Crystal; Symmetry; Method; Result
BiCo2BP2O10; P21/m; HSE; magnitude of the largest Co magnetic moment within atomic spheres 2.65 μ_B
Ag2PdCl6; Pnnm, No. 58; r2SCAN shifted to the HSE06 gap; "long-wavelength refractive index 2.81; high-frequency dielectric constant 7.91; refractive index at 589 nm 2.74; zero-frequency electronic birefringence Δn(0) 0.655; refractive-index anisotropy at 589 nm 1.187; photon energy at which the direct absorption coefficient reaches 1 μm⁻¹ 1.43 eV"
CuNi2SeS2; Cmc21, No. 36; r²SCAN; Weiss constant θ -227 K
YZn10Al2; Fmmm; r²SCAN; "Y 4d projected DOS at the Fermi level (states/eV per Y atom) 0.57; Zn 3d projected DOS at the Fermi level (states/eV per Zn atom) 0.007; Al 3p projected DOS at the Fermi level (states/eV per Al atom) 0.21"